First-principles data

compound  system  functional  remark  ν̃_harm [cm^-1]
α-cristobalite SiO2(101) surface with 4.9 single silanol groups per nm²  band of the bend of OH bonded to Hf and Zr (the higher in wavenumber of 2 such; one mode per cell) at the reacting site after the step Hf-O-H* + ZrCl4 → Hf-O-ZrCl3* + HCl (earlier: HfCl4 binds at O-H and loses Cl as HCl, then H2O replaces the grafted group's Cl with OH, releasing HCl (three times)), 1.6 nm² cell  DFT (PBEsol)  such values missed their lab check in r2SCAN+rVV10; the product may have lower forms  745